Computed values

When an interstitial H2O (molecular or as 2 OH) in low-density amorphous InGaZnO4 (ρ = 4.75 g/cm³) (at a site beside a void where it rests at charge 0 as two hydroxyls, with O bonded to Zn at 2.08 Å, In at 2.22 Å, Zn at 2.23 Å, and O bonded to Zn at 2.01 Å, In at 2.36 Å, In at 2.37 Å) is calculated with HISS (remark: a learned potential made the glass; not checked against measurements, and a related check on crystals missed; one site in one model), the energy change on splitting the molecule into two hydroxyl groups is -0.56 eV.